At the DFT (PBEsol) level, Al$_2$Cu$_4$Rh$_4$Nb$_3$Ti$_3$ (Fmm2, #42) shows a formation enthalpy of -0.31 eV/atom. At the optB88-vdW level, the Mg-Rh compound MgRh$_2$ (Fd$\bar{3}$m, #227) (remark: doubtful: it includes the strain energy of another functional's geometry) shows a formation enthalpy of -0.10 eV/atom. At the SevenNet-0 (machine-learned potential) level, Li$_2$SiO$_3$ (Cmc2$_1$, #36) shows a formation enthalpy of -2.56 eV/atom. As measured, it has a formation enthalpy of -1649.5 kJ/mol (orthorhombic, 298.15 K). According to DFT (PBEsol), GaIn$_4$AlP$_4$As$_2$ (Cm, #8) has a formation enthalpy of -0.26 eV/atom. According to r2SCAN meta-GGA, the Ti-Cu-Bi compound Ti$_4$CuBi$_2$ (I4/mcm, #140) has a formation enthalpy of -0.20 eV/atom. At the r2SCAN meta-GGA level, FeCoRh$_2$As$_4$ (iron cobalt rhodium arsenide) (Cc, #9) shows a formation enthalpy of -0.28 eV/atom. At the r2SCAN meta-GGA level, Mg2PbS3 (P-3m1) shows a formation enthalpy of -1.30 eV/atom. At the r2SCAN meta-GGA level, Ba5CaAs6 (Amm2) shows a formation enthalpy of -1.29 eV/atom. According to r2SCAN meta-GGA, the La-Li-Bi compound La$_3$Li$_3$Bi$_4$ (I$\bar{4}$3d, #220) has a formation enthalpy of -0.90 eV/atom. At the DFT (PBEsol) level, MgTiTa (P4/nmm) shows a formation enthalpy of 0.07 eV/atom. At the PET-MAD-S 1.6 (machine-learned potential) level, YSc4AlN6 (P3m1) shows a formation enthalpy of -1.98 eV/atom. At the vdW-DF-cx level, the Ba-Sr-Zn compound BaSr$_2$Zn (P4mm, #99) (remark: doubtful: it includes the strain energy of another functional's geometry) shows a formation enthalpy of 0.03 eV/atom. According to HSE06 hybrid DFT, Ba3Au8Sn3 (C2/m) has a formation enthalpy of -0.55 eV/atom. According to r2SCAN meta-GGA, the Rh-Ni-Cu compound RhNi$_4$Cu$_4$ (I4/mmm, #139) (remark: doubtful: it includes the strain energy of another functional's geometry) has a formation enthalpy of 0.07 eV/atom. According to r2SCAN meta-GGA, the Y-Pd-Au-Zn compound YPdAuZn$_5$ (C2/m, #12) (remark: doubtful: it includes the strain energy of another functional's geometry) has a formation enthalpy of -0.41 eV/atom. According to r2SCAN meta-GGA, the Ba-Mg-Pt compound Ba$_2$Mg$_3$Pt$_2$ (C2/m, #12) has a formation enthalpy of -0.64 eV/atom. According to DFT (PBEsol), Pd$_8$Bi$_3$P (palladium bismuth phosphide) (Cm, #8) has a formation enthalpy of -0.31 eV/atom. At the HSE06 hybrid DFT level, Zr4PtIn2Ga (I4/mmm) shows a formation enthalpy of -0.60 eV/atom. According to HSE06 hybrid DFT, the In-Ga-Bi compound InGa$_4$Bi (F$\bar{4}$3m, #216) has a formation enthalpy of 0.11 eV/atom. According to HSE06 hybrid DFT, the Ca-Mg-Cu compound CaMg$_5$Cu$_2$ (Immm, #71) (remark: doubtful: it includes the strain energy of another functional's geometry) has a formation enthalpy of -0.06 eV/atom. At the r2SCAN meta-GGA level, the Co-Ni-Al compound CoNiAl (I4$_1$md, #109) shows a formation enthalpy of -0.32 eV/atom. According to HSE06 hybrid DFT, the Ba-Au-Cu compound Ba$_2$AuCu (R3m, #160) (remark: doubtful: it includes the strain energy of another functional's geometry) has a formation enthalpy of -0.39 eV/atom. According to r2SCAN meta-GGA, Sb$_2$AsSe$_2$ (C2/m, #12) (remark: doubtful: it includes the strain energy of another functional's geometry) has a formation enthalpy of -0.19 eV/atom. At the r2SCAN-L level, IrSnS$_4$ (iridium tin sulfide) (P2/m, #10) (remark: doubtful: it includes the strain energy of another functional's geometry) shows a formation enthalpy of -0.45 eV/atom.